DFT results

Calculations on tetragonal ordered Ga$_{0.5}$Al$_{0.5}$N in P4/mmm with PBE yield a calculated smallest direct gap of 2.034 eV.
With HSE06@PBE, we obtain for monoclinic ordered Sn$_{0.5}$Si$_{0.5}$O$_2$ in P2$_1$ a calculated smallest direct gap of 4.288 eV.
With PBE, we obtain for MgZn3Cd2O6 in Cm (+2% biaxial strain in the (100) plane, other dimensions held) a calculated smallest direct gap of 0.546 eV.
With LDA, we obtain for Al3B5N8 in Pmm2 a calculated smallest direct gap of 3.598 eV.